Computed values

Task: estimate the transition-state theory on optB88-vdW//r2SCAN+rVV10 result for methoxo(methyl)bis(methylcyclopentadienyl)hafnium adsorbed on a full inhibitor layer of butanal (bound by butanal → C4H8O*; 0.9 per nm²) on a-Si₃N₄ with 4.3 NH₂/nm² and 4.3 NH/nm² (surface cell area 1.16 nm²) (remark: not checked against measurements; one patch of a glass that a learned potential made; the slab has a lower form; with estimated vibrations).
Answer: Arrhenius desorption activation energy of the intact molecule at 250 °C 1.29 eV, common logarithm of k_des in s⁻¹ for the molecularly adsorbed species leaving intact at 150 °C 3.4, common logarithm of k_des in s⁻¹ for the molecularly adsorbed species leaving intact at 250 °C 6.3 and common logarithm of k_des in s⁻¹ for the molecularly adsorbed species leaving intact at 350 °C 8.3

Q: What does transition-state theory on rev-vdW-DF2//r2SCAN+rVV10 give for trichloro(propyl)silane adsorbed on clean ruthenium (0001) surface (surface cell area 1.01 nm²) (remark: this method missed its lab check on desorption)?
A: The Arrhenius desorption activation energy of the intact molecule at 250 °C is 0.76 eV, the common logarithm of k_des in s⁻¹ for the molecularly adsorbed species leaving intact at 150 °C is 8.6, the common logarithm of k_des in s⁻¹ for the molecularly adsorbed species leaving intact at 250 °C is 10.4, the common logarithm of k_des in s⁻¹ for the molecularly adsorbed species leaving intact at 350 °C is 11.5 and the common logarithm of k_des in s⁻¹ for the molecularly adsorbed species leaving intact at 450 °C is 12.4.